First-principles data

MS-PBEl run on beryllium copper tin arsenide (BeCuSn₂As₄) (I4̄) finished: density of electronic states g(E) within roughly 0.2 eV on either side of the Fermi level = 0.373 states/eV per atom
r2SCAN+D3(BJ) run on NS₂ (P4₂nm), P = 2 GPa finished: dilatation ΔV/V = -9.586 %
WC run on InSH (P-6m2) finished: density of electronic states g(E) within roughly 0.2 eV on either side of the Fermi level = 0.310 states/eV per atom, ⟨vF⟩ = 5.349 10⁵ m/s
DFT-PBEsol run on indium tin antimonide (InSnSb) (I4mm) finished: mass per unit volume = 7.500 g/cc, ⟨dNN⟩ = 3.200 Å, lattice parameter along the a axis = 3.649 Å, unit cell dimension c = 11.81 Å, average distance from the Sb site to its 12 nearest neighbors = 3.359 Å
DFT (LDA) run on L10 FeNi (P4/mmm) finished: density of electronic states g(E) within roughly 0.2 eV on either side of the Fermi level = 0.658 states/eV per atom, ⟨vF⟩ = 4.365 10⁵ m/s, degree of spin polarisation around EF = -28.00 %, maximum site-projected spin moment = 2.492 μB [experiment: Fe0.5Ni0.5 (alloy, Fm-3m): ordered moment 2.6 μB (for Fe, neutron diffraction and magnetometry)]
rVV10 run on carbon dioxide (CO₂) (C2/c) finished: CBM effective mass = 0.70 m0
DFT-PBEsol run on Pb3Sn3S2Se4 (P-3m1) finished: bulk modulus = 57 GPa
DFT (r2SCAN) run on intermetallic Ag₅Sn₂ (P1̄) finished: largest Ag–ligand distance in the first coordination shell = 3.163 Å